First-principles data

| Crystal | Space group | System | Method | Remark | Solution energy without ZPE correction [eV] | Energy of dissolution (r2SCAN ZPVE included) [eV] |
|---|---|---|---|---|---|---|
| NiSi | No. 62 | bound Br–vacancy pair, with the vacancy on the Ni site,, Br with 5 Ni and 3 Si neighbors, one Si leaving its site to form the antisite Si_Ni, incl. vacancy formation, μ_Br from HBr consumed and H<sub>2</sub> released, μ_Ni from pure Ni | RPBE on rescaled r²SCAN geometries | not checked against measurements | 5.92 | 5.92 |